r2SCAN+rVV10 predicts that a W dopant on a Bi site (W_Bi) in BiSbTe₃ in P2/m (ordered alloy) has a net atomic charge of W from Bader analysis, defect charge state +3 of 1.02 e and a net atomic charge of W from Bader analysis, defect charge state 0 of 0.88 e.